Computed values

r²SCAN gives Ba24Rh(BO3)8P7 (P-3m1) an enthalpy of formation of -2.45 eV/atom.
HSE gives CaSi4O9 (C2) a calculated direct gap Eg^dir of 6.80 eV.